B2GP-PLYP-D3(BJ)//ωB97X-D3(BJ) gives the gas-phase electron–SiHClBrI collision process yielding the SiClBrI⁺ fragment ion, a neutral H atom and 2 free electrons (remark: not checked against measurements) a thermodynamic threshold (T = 0 K) of 11.09 eV.